Q: What does LDA on r²SCAN geometries give for shear displacement of 1/2[1-10] across the (111) slip plane in Ag (metallic silver) (Fm-3m, cubic) (remark: not checked against measurements)?
A: The γus (normal relaxation only) is 396 mJ/m².

Task: estimate the r²SCAN+rVV10 result for tricarbonyl(1,3-cyclohexadiene)ruthenium adsorbed on bare C54-TiSi2(001) (1.57 nm² cell) (remark: includes a rearrangement of the surface; the adsorbed molecule has a nearly broken bond; the slab has a lower form).
Answer: Δμ per cell on adsorption (positive for positive end outward) -0.17 e Å, work function change ΔΦ on adsorption 0.17 eV, shift in the adsorption energy due to zero-point vibrations -0.01 eV and molar entropy of adsorption (harmonic) at 250 °C and 1 bar -261 J/(mol K)

Q: What does PBEsol on r²SCAN geometries give for a recoiling As atom in GaAs (F-43m) (bonded to 4 Ga, 144-atom cell at 0 K, kicked about 3° off [111], 68° from pointing at a bonded neighbour, on a line that passes 2.1 Å from the Ga atom 4.2 Å ahead, one trajectory after a recoil of 11.9 eV) (remark: not checked against measurements)?
A: The maximum potential energy along the trajectory relative to the perfect crystal is 9.04 eV.

Q: What does transition-state theory on rev-vdW-DF2//r²SCAN+rVV10 give for the reaction OH* + Hthd → thd* + H2O (Hthd = 2,2,6,6-tetramethyl-3,5-heptanedione (enol)) on amorphous Al2O3 with 7.2 OH per nm² (2.22 nm² cell, gas at 10 Pa) (remark: this method missed its lab check on sticking probabilities; one patch of a glass that a learned potential made; the slab has a lower form)?
A: The log10(r_net / s⁻¹) per site at 150 °C, competing reactions neglected is 4.2, the log10(r_net / s⁻¹) per site at 250 °C, competing reactions neglected is 3.4, the log10(r_net / s⁻¹) per site at 350 °C, competing reactions neglected is 2.5 and the log10(r_net / s⁻¹) per site at 450 °C, competing reactions neglected is 1.8.

Q: What does ωB97X-D3(BJ) give for the SiHCl3 + H2O2 → SiCl3OOH + H2 protolysis transition state in the gas phase (singlet path)?
A: The incipient H–H bond length is 1.11 Å and the MBO(H–H) for the bond being formed is 0.35.

Task: estimate the HSE06-D3(BJ)//r²SCAN+rVV10 result for the reaction N-[C4H8O]* + HfI4 → N-HfI3* + [C4H8O]I* at a full inhibitor layer of butanal (bound by butanal → C4H8O*; 0.9 per nm²) on a-Si3N4 with 4.3 NH2/nm² and 4.3 NH/nm² (1.16 nm² cell) (remark: not checked against measurements; its edge-sharing tetrahedra may be unusually reactive; one patch of a glass that a learned potential made; the slab has a lower form).
Answer: final-state energy with products adsorbed, relative to reactants at infinite separation -2.08 eV

Q: What does HSE06 on r²SCAN geometries give for a Zn atom (neighbours O at 1.92, 1.99, 2.25 and 2.37 Å; H at 1.72 Å; nearest metal Ga at 3.03 Å; 1.72 Å from the defect) at an O vacancy holding one H (charge +1; as H on metal; the missing O was bonded to 3 In and 1 Zn; nearest metals Zn at 2.1 Å, In at 2.1 Å, In at 2.6 Å, In at 2.8 Å and Ga at 3.0 Å) in amorphous InGaZnO4 (remark: such values missed their lab check; a learned potential made the glass; the structure isn't a minimum in HSE06)?
A: The ⁶⁷Zn quadrupolar coupling constant C_Q is 24.9 MHz and the EFG asymmetry parameter η is 0.26.

Task: estimate the transition-state theory on rev-vdW-DF2//r²SCAN+rVV10 result for the reaction GeCl2(g) + Cl* → GeCl3* (insertion in a surface bond) at a surface Si atom on Si(111) with chlorine termination (1.15 nm² cell) (remark: not checked against measurements).
Answer: log10 k for the surface reaction of the adsorbed reactant (k in s⁻¹, 800 °C) 4.4